Calculated properties

NaCl-type ZnO with 1 Be substituted for Zn per 16 formula units, stress-free, space group R3m, pseudocubic axes a ≤ b ≤ c, single domain at 0 K and fixed strain by DFT (LDA) (remark: the same calculation in r2SCAN+rVV10 missed its lab check) -> lowest principal value of the static dielectric constant κ 23.0, intermediate principal static dielectric constant 24.0, largest principal static dielectric constant 24.0
perovskite SrTiO3 with 4 Ba for Sr and 4 Hf for Ti in 8 formula units, one quasi-random cell, stress-free, space group Cc, pseudocubic axes a ≤ b ≤ c, single domain at 0 K and fixed strain by r2SCAN+rVV10 with PBEsol's Born charges and ε∞ (remark: this method missed its lab check; omits the quantum motion that keeps real SrTiO3 non-polar) -> lowest principal value of the static dielectric constant κ 43.9, intermediate principal static dielectric constant 46.5, largest principal static dielectric constant 58.2